Q: What does PBE0-D3(BJ)//ωB97X-D3(BJ) give for the reaction SbOCl(g) → SbCl(g) + O(g) (remark: not checked against measurements)?
A: The bond dissociation energy (BDE) at 0 K is 4.27 eV.

Task: estimate the ωB97M-V//ωB97X-D3(BJ) result for the gas-phase dissociation PCl5 → PCl4 + Cl (remark: not checked against measurements).
Answer: bond dissociation energy (BDE) at 0 K 2.37 eV

Task: estimate the CCSD(T)//ωB97X-D3(BJ) result for the gas-phase dissociation YH(vinyl)2 → YH(vinyl) + C2H3 (remark: not checked against measurements).
Answer: bond dissociation energy (BDE) at 0 K 3.58 eV

Q: What does PBE0-D3(BJ)//ωB97X-D3(BJ) give for cleavage of the SnCl3–NiPr2 bond in gas-phase SnCl3(NiPr2) (remark: not checked against measurements)?
A: The bond dissociation energy (BDE) at 0 K is 2.37 eV.

Q: What does ωB97M-V//ωB97X-D3(BJ) give for the gas-phase dissociation CBrI → CBr + I (remark: not checked against measurements)?
A: The bond dissociation energy (BDE) at 0 K is 1.92 eV.

Q: What does CCSD(T)//ωB97X-D3(BJ) give for the gas-phase dissociation Ir(MeCp) → Ir + MeCp (remark: not checked against measurements; includes a large, rough spin-orbit shift)?
A: The bond dissociation energy (BDE) at 0 K is 3.01 eV.

Q: What does r²SCAN-D4//ωB97X-D3(BJ) give for the reaction SF5(g) → SF4(g) + F(g) (remark: not checked against measurements)?
A: The bond dissociation energy (BDE) at 0 K is 2.01 eV.

Q: What does CCSD(T)//ωB97X-D3(BJ) give for the gas-phase atomization of SbO to Sb + O (remark: not checked against measurements)?
A: The bond dissociation energy (BDE) at 0 K is 4.15 eV.

Task: estimate the r²SCAN-D4//ωB97X-D3(BJ) result for the gas-phase dissociation Ga(OEt)3 → Ga(OEt)2 + OEt (remark: not checked against measurements; a structure keeps a stray imaginary mode).
Answer: bond dissociation energy (BDE) at 0 K 3.45 eV

Task: estimate the r²SCAN-D4//ωB97X-D3(BJ) result for the reaction ZrCl2I(g) → ZrCl2(g) + I(g) (remark: not checked against measurements).
Answer: bond dissociation energy (BDE) at 0 K 3.80 eV

Task: estimate the ωB97M-V//ωB97X-D3(BJ) result for the gas-phase dissociation IF2 → IF + F (remark: not checked against measurements).
Answer: bond dissociation energy (BDE) at 0 K 2.05 eV

Task: estimate the r²SCAN-D4//ωB97X-D3(BJ) result for the gas-phase dissociation CuCp(NH3) → Cu(NH3) + Cp (remark: not checked against measurements).
Answer: bond dissociation energy (BDE) at 0 K 3.16 eV

Q: What does CCSD(T)//ωB97X-D3(BJ) give for cleavage of the SiCl2–NH2 bond in gas-phase SiCl2(NH2) (remark: not checked against measurements)?
A: The bond dissociation energy (BDE) at 0 K is 2.72 eV.

Q: What does CCSD(T)//ωB97X-D3(BJ) give for the gas-phase dissociation c-C4H6F2 → C4H5F2 (SMILES FC1(F)[CH]CC1) + H (parent molecule: 1,1-difluorocyclobutane) (remark: not checked against measurements)?
A: The bond dissociation energy (BDE) at 0 K is 4.32 eV.

Q: What does PBE0-D3(BJ)//ωB97X-D3(BJ) give for the gas-phase dissociation HfF2(OH)2 → HfF(OH)2 + F (remark: not checked against measurements)?
A: The bond dissociation energy (BDE) at 0 K is 6.76 eV.

Q: What does CCSD(T)//ωB97X-D3(BJ) give for cleavage of the SiCl(NH2)2–NH2 bond in gas-phase SiCl(NH2)3 (remark: not checked against measurements)?
A: The bond dissociation energy (BDE) at 0 K is 4.79 eV.

Q: What does PBE0-D3(BJ)//ωB97X-D3(BJ) give for the gas-phase dissociation Hf(OMe)4(NCMe) → Hf(OMe)3(NCMe) + OCH3 (NCMe: acetonitrile) (remark: not checked against measurements)?
A: The bond dissociation energy (BDE) at 0 K is 3.95 eV.

Task: estimate the ωB97M-V//ωB97X-D3(BJ) result for the gas-phase dissociation TaCl5(NCMe) → TaCl4(NCMe) + Cl (NCMe: acetonitrile) (remark: not checked against measurements).
Answer: bond dissociation energy (BDE) at 0 K 3.48 eV

Q: What does PBE0-D3(BJ)//ωB97X-D3(BJ) give for the gas-phase dissociation TaCl3(OMe) → TaCl2(OMe) + Cl (remark: not checked against measurements)?
A: The bond dissociation energy (BDE) at 0 K is 4.35 eV.

Task: estimate the r²SCAN-D4//ωB97X-D3(BJ) result for the gas-phase dissociation GaH2Ph → GaH2 + Ph (remark: not checked against measurements).
Answer: bond dissociation energy (BDE) at 0 K 3.45 eV

Task: estimate the PBE0-D3(BJ)//ωB97X-D3(BJ) result for the gas-phase dissociation Mg(NH2)(NEtMe) → Mg(NEtMe) + NH2 (remark: not checked against measurements).
Answer: bond dissociation energy (BDE) at 0 K 3.40 eV

Task: estimate the PBE0-D3(BJ)//ωB97X-D3(BJ) result for the gas-phase dissociation AsH2(iPr) → AsH2 + iPr (remark: not checked against measurements).
Answer: bond dissociation energy (BDE) at 0 K 2.36 eV

Q: What does PBE0-D3(BJ)//ωB97X-D3(BJ) give for the gas-phase dissociation IrO(OH)2 → Ir(OH)2 + O (remark: not checked against measurements; includes a large, rough spin-orbit shift; a ground state's spin is unsure)?
A: The bond dissociation energy (BDE) at 0 K is 4.81 eV.

Task: estimate the CCSD(T)//ωB97X-D3(BJ) result for the gas-phase atomization of BF to B + F (remark: not checked against measurements).
Answer: bond dissociation energy (BDE) at 0 K 7.76 eV

Task: estimate the CCSD(T)//ωB97X-D3(BJ) result for the gas-phase dissociation GaH2(NH3) → GaH(NH3) + H (remark: not checked against measurements).
Answer: bond dissociation energy (BDE) at 0 K 1.98 eV

Task: estimate the B2GP-PLYP-D3(BJ)//ωB97X-D3(BJ) result for the gas-phase dissociation RuCp(CO)2 → Ru(CO)2 + Cp (remark: not checked against measurements).
Answer: bond dissociation energy (BDE) at 0 K 4.16 eV

Task: estimate the B2GP-PLYP-D3(BJ)//ωB97X-D3(BJ) result for the gas-phase dissociation c-C2H4O → C2H3O (SMILES [CH]1CO1) + H (parent molecule: ethylene oxide) (remark: not checked against measurements).
Answer: bond dissociation energy (BDE) at 0 K 4.33 eV

Q: What does ωB97M-V//ωB97X-D3(BJ) give for the gas-phase dissociation TiCl3(acac) → TiCl2(acac) + Cl (acac: acetylacetonato) (remark: not checked against measurements)?
A: The bond dissociation energy (BDE) at 0 K is 2.86 eV.

Task: estimate the r²SCAN-D4//ωB97X-D3(BJ) result for the gas-phase atomization of TiO to Ti + O (remark: not checked against measurements; a ground state's spin is unsure).
Answer: bond dissociation energy (BDE) at 0 K 7.66 eV

Q: What does r²SCAN-D4//ωB97X-D3(BJ) give for the gas-phase dissociation ZrCl3I → ZrCl2I + Cl (remark: not checked against measurements)?
A: The bond dissociation energy (BDE) at 0 K is 4.93 eV.

Q: What does r²SCAN-D4//ωB97X-D3(BJ) give for the gas-phase dissociation (SiMe2OMe)2O → CH3Si(O)(CH3)OCH3 + SiMe2(OMe) (parent molecule: 1,3-dimethoxytetramethyldisiloxane) (remark: not checked against measurements)?
A: The bond dissociation energy (BDE) at 0 K is 5.72 eV.

Q: What does CCSD(T)//ωB97X-D3(BJ) give for the gas-phase dissociation InEtCl → InEt + Cl (remark: not checked against measurements)?
A: The bond dissociation energy (BDE) at 0 K is 2.81 eV.